First-principles data

Compound & Symmetry & Functional & Energy of the nonpolar reference structure relative to the polar phase [meV per atom] \\
\hline
As1 Fe1 P1 & Pmn2$_{1}$, No. 31 & DFT-r2SCAN & 563 \\